Calculated properties

1. CsCdMnCl6 [C2, No. 5]: r2SCAN+U+rVV10 number of electrons in occupied 3p states per Cl atom 5.6, occupied Cl 3p band center relative to the valence band maximum -1.81 eV
2. Y2W4Al3C3 i-MAX phase: r²SCAN number of electrons in occupied 4d states per Y atom 2.2, band center ε_4d − E_F of occupied Y states -2.87 eV, number of electrons in occupied 5d states per W atom 4.8, band center ε_5d − E_F of occupied W states -3.43 eV, number of electrons in occupied 3p states per Al atom 2.4, band center ε_3p − E_F of occupied Al states -3.28 eV
3. KCePo2 [R-3m, No. 166]: r2SCAN+rVV10 number of electrons in occupied 6p states per Po atom 4.7, occupied Po 6p band center relative to the valence band maximum -1.80 eV
4. K3CuF7 [P4/mbm, No. 127]: r²SCAN number of electrons in occupied 3p states per K atom 6.0, band center ε_3p − E_F of occupied K states -10.06 eV, number of electrons in occupied 3d states per Cu atom 8.6, band center ε_3d − E_F of occupied Cu states -4.53 eV, number of electrons in occupied 2p states per F atom 5.6, band center ε_2p − E_F of occupied F states -2.17 eV
5. Cs2VS3 [Cmcm, No. 63]: r2SCAN+rVV10 number of electrons in occupied 5p states per Cs atom 6.0, occupied Cs 5p band center relative to the valence band maximum -8.68 eV, number of electrons in occupied 3d states per V atom 3.7, occupied V 3d band center relative to the valence band maximum -2.23 eV, number of electrons in occupied 3p states per S atom 4.9, occupied S 3p band center relative to the valence band maximum -2.48 eV
6. CaP [P-6m2, No. 187]: r²SCAN number of electrons in occupied 3p states per P atom 4.5, occupied P 3p band center relative to the valence band maximum -2.41 eV
7. Pd15CuIn4 [P4/mmm]: r²SCAN number of electrons in occupied 4d states per Pd atom 9.4, band center ε_4d − E_F of occupied Pd states -2.53 eV, number of electrons in occupied 3d states per Cu atom 9.7, band center ε_3d − E_F of occupied Cu states -2.27 eV, number of electrons in occupied 5s states per In atom 1.1, band center ε_5s − E_F of occupied In states -6.10 eV
8. Ba4Bi3SbO12 [C2/m, No. 12]: r²SCAN number of electrons in occupied 5p states per Ba atom 5.9, occupied Ba 5p band center relative to the valence band maximum -11.80 eV, number of electrons in occupied 6s states per Bi atom 1.5, occupied Bi 6s band center relative to the valence band maximum -8.62 eV, number of electrons in occupied 6p states per Bi atom 1.2, occupied Bi 6p band center relative to the valence band maximum -4.67 eV
9. La2FeZnC [P4/mmm, No. 123]: r²SCAN number of electrons in occupied 5d states per La atom 2.4, band center ε_5d − E_F of occupied La states -1.85 eV, number of electrons in occupied 4f states per La atom 0.2, band center ε_4f − E_F of occupied La states -1.46 eV, number of electrons in occupied 3d states per Fe atom 6.6, band center ε_3d − E_F of occupied Fe states -2.15 eV
10. HAs2PO6 [P2_1/c, No. 14]: r2SCAN+rVV10 number of electrons in occupied 1s states per H atom 0.3, occupied H 1s band center relative to the valence band maximum -6.38 eV, number of electrons in occupied 4s states per As atom 1.5, occupied As 4s band center relative to the valence band maximum -6.92 eV, number of electrons in occupied 4p states per As atom 1.7, occupied As 4p band center relative to the valence band maximum -3.96 eV
11. SnHPO3 [Cc, No. 9]: r2SCAN+rVV10 number of electrons in occupied 5s states per Sn atom 1.7, occupied Sn 5s band center relative to the valence band maximum -3.55 eV, number of electrons in occupied 5p states per Sn atom 1.1, occupied Sn 5p band center relative to the valence band maximum -3.51 eV, number of electrons in occupied 1s states per H atom 1.1, occupied H 1s band center relative to the valence band maximum -5.13 eV
12. Ag3AsO4 [R3c, No. 161]: r²SCAN number of electrons in occupied 4d states per Ag atom 9.9, occupied Ag 4d band center relative to the valence band maximum -2.21 eV, number of electrons in occupied 4s states per As atom 0.5, occupied As 4s band center relative to the valence band maximum -9.59 eV, number of electrons in occupied 4p states per As atom 1.2, occupied As 4p band center relative to the valence band maximum -6.03 eV